Simulation summary

bare Si(100), with buckled dimers (p(2×2)) versus amorphous Si2N2O with 1.7 NH2, 3.4 OH and 3.4 NH per nm², initial uptake of SiH4 with no inhibitor, precursor at 10 Pa by transition-state theory on HSE06-D3(BJ)//r2SCAN+rVV10 (no better than guessing on published processes) (remark: r2SCAN+rVV10 missed its lab check on sticking probabilities; first steps on ideal surfaces, not a film's selectivity; one patch of a glass that a learned potential made; the slab has a lower form; this approach missed its lab check on selectivity) => log10 of the ratio of the uptake rate on bare Si to that on Si₂N₂O at 400 °C 9.1, log10 of the ratio of the uptake rate on bare Si to that on Si₂N₂O at 500 °C 7.9, log10 of the ratio of the uptake rate on bare Si to that on Si₂N₂O at 600 °C 6.1